Calculations on a Xe atom (bonded to 2 F) of intact adsorbed XeF2 on fluorinated m-HfO2(-111) at a coverage of 18.3 F atoms nm⁻² (coverage 0.76 × 10¹⁴ cm⁻²) with PBEsol ΔSCF on r2SCAN+rVV10 geometries (remark: its lab check passed, but had no case like this; the surface is metastable, as it has a lower form; a bond of the surface opens; less sure, as electrons probably drifted into a level that the hole pulls down) yield a binding energy Eb of the xenon 3d5/2 level with respect to the vacuum level of the surface without adsorbates (calibrated to one measured line) of 679.42 eV.